Calculated properties

[harmonic transition-state theory on optB88-vdW//rev-vdW-DF2] bimolecular surface step between Mo(acac)* and H* on Mo(111) that yields Mo* + Hacac*, Hacac: acetylacetone (enol), acac: acetylacetonate (remark: the same calculation in rev-vdW-DF2 missed its lab check on barriers; the saddle is only one stage's, and another may be higher; DFT didn't follow the whole path): log₁₀(k1/s⁻¹), forward step, per site with θ = 1 for each adsorbed reactant, T = 200 °C = -9.2, log₁₀(k1/s⁻¹), forward step, per site with θ = 1 for each adsorbed reactant, T = 300 °C = -5.2, log₁₀(k1/s⁻¹), forward step, per site with θ = 1 for each adsorbed reactant, T = 400 °C = -2.3, lg(k_rev/s⁻¹) at 300 °C, site-normalised, unit coverages = 4.4
[DFT-r2SCAN] amorphous In-Ga-Zn oxide (In:Ga:Zn = 1:2:1), Ga atom (with a share of the trapped electrons; neighbours O at 1.84, 1.85 and 2.04 Å; nearest metal In at 2.71 Å; 2.52 Å from the defect) at interstitial H (charge -1; as a hydroxyl; nearest metals Ga at 2.4 Å, Ga at 2.5 Å, In at 3.1 Å, Ga at 3.3 Å and Ga at 3.3 Å) (remark: a learned potential made the glass; metals trap two of the electrons, and in HSE06 such forms are almost never as stable as charge +1; includes a lasting rearrangement of the glass): defect-induced increase in the s-electron population of the atom's sphere = 0.09
[r2SCAN+rVV10] glassy As2Se3, one CO molecule, at the transition state in the bottleneck of one simulation cell, centered 1.31 Å from the nearest atom of the unperturbed glass, shortest contact O···As 2.96 Å (remark: a learned potential made the glass; a lower path may be missing): highest harmonic frequency of the guest (host atoms fixed) = 2060 1/cm, 2nd highest harmonic normal-mode frequency of the gas species with the glass network fixed = 250 1/cm, 3rd largest harmonic wavenumber of the guest species with the host immobilized = 190 1/cm, 4th highest harmonic frequency of the guest (host atoms fixed) = 170 1/cm, 5th highest harmonic frequency of the guest (host atoms fixed) = 130 1/cm
[rev-vdW-DF2] a bilayer of SnSSe (S-Sn-Se from the bottom) sliding from AbC AbC to AbC BcA stacking, sites lettered from the bottom, anions in capitals (remark: not checked against measurements): lattice constant (fixed at the monolayer value) = 3.758 Å, shift in the vacuum electrostatic potential step, Δ(V_above − V_below) = 90.4 mV, out-of-plane 2D switchable polarisation (magnitude of ΔPz/2) = 0.400 pC/m
[RPBE] H diffusion along the symmetric tilt grain boundary of hcp Ru with boundary plane (11-24) and tilt axis [1-100] (remark: the same calculation in r2SCAN missed its lab check): segregation energy from the energetically most favorable site in bulk ruthenium (negative if exothermic) = -0.35 eV
[r2SCAN + Kubo-Greenwood on PBEsol geometries] Cu in Fm-3m, randomly placed Ar atoms on Cu sites, 2.9 per 100 lattice sites, atoms at rest, averaged over directions (remark: the lattice partly rebuilt itself on relaxing; a cell changed shape, which a film might not allow): ρ_res = 14.7 μΩ-cm, ρ_res/c (c = defect concentration) = 5.1 μΩ cm per % of sites
[PBEsol on rescaled r2SCAN geometries] an extra Br atom in amorphous W2N, in one cell, at the highest saddle of the easiest endless path, with nearby atoms W 2.37, W 2.38, W 2.43, N 2.46, N 2.50, W 2.92, W 3.00 Å away, without zero-point energy (remark: not checked against measurements; a site's energy may be too low, if the glass itself settled; the glass itself settled at a saddle, which makes this unsure; a most stable site has a host atom moved to another place, and a lower one may have been missed; an unconverged hop may be higher; for H in metallic glasses such barriers are mostly above the measured ones; a learned potential made the glass): activation energy for diffusion Qd = 4.22 eV
[r2SCAN on HSE06 geometries] monoclinic ZrO2 in P21/c, Mo on Zr's site, charge +1, spin 1/2, about C1 symmetry, nucleus: O with 1 Mo at 2.03 Å and 3 Zr at 2.20 to 2.33 Å, 2.03 Å from the atom with the most spin (remark: in a test radical the isotropic part was over 25% off the all-electron value): ¹⁷O A_iso = -1.15 MHz, anisotropic ¹⁷O hyperfine coupling constant b (A∥ = a + 2b) = -3.44 MHz
[PBEsol on r2SCAN+rVV10 geometries] free-standing 6-cation-layer (0001) slab of hexagonal P-3m1 La2O3, hkl for a, b, c = 3.9, 3.9, 6.1 Å, (2×2) lateral supercell, no adsorbates, 1 Sc_La in each 53 Å² surface cell, dopants mid-film (remark: not checked against measurements): solution energy (taking up bixbyite Sc2O3 and giving off hexagonal La2O3) = 0.971 eV per Sc, magnitude of the doping-induced change in the vacuum-level step = 0.43 eV
[HSE06 on r2SCAN geometries] amorphous In-Ga-Zn-O (In:Ga:Zn = 2:3:1), O atom (bonded to 1 In and 2 Ga; to 2 In and 2 Ga without the defect; 3.48 Å from the defect) at interstitial H (charge +1; as a hydroxyl; nearest metals Ga at 2.5 Å, In at 2.6 Å, Ga at 2.7 Å, In at 2.9 Å and Ga at 2.9 Å) (remark: such values missed their lab check; a learned potential made the glass): electric quadrupole coupling constant C_Q of the O-17 nucleus = -2.71 MHz
[HSE06 on r2SCAN geometries] non-crystalline In-Zn oxide of metal composition In:Zn = 1:3, Zn atom (bonded to 4 O; 2.38 Å from the defect) at interstitial H (charge +1; as a hydroxyl; nearest metals Zn at 2.4 Å, Zn at 2.5 Å, In at 2.6 Å, In at 2.7 Å and In at 2.7 Å) (remark: such values missed their lab check; a learned potential made the glass): C_Q (e²qQ/h) of ⁶⁷Zn = 27.4 MHz
[r2SCAN+rVV10] shorted capacitor of wurtzite Al0.67Sc0.33N (0001) on Al(111) and under Ru(0001), 8 cation planes thick, ordered alloy with zigzag chains of the rarer cation, fcc Al and hcp Ru strained to fit the film, abrupt single-domain model, polarized toward the top interface, at the interface that the polarization points away from (remark: not checked against measurements; an electrode reconstructed): N(film)–Al(electrode) contacts per unit interface area = 10.9 per nm², d_min(N_film–Al_electrode) = 1.92 Å, average contact length d_avg from nitrogen in the film to aluminum in the electrode = 1.94 Å, Sc(film)–Al(electrode) contacts per unit interface area = 14.5 per nm², d_min(Sc_film–Al_electrode) = 2.97 Å, average contact length d_avg from scandium in the film to aluminum in the electrode = 3.26 Å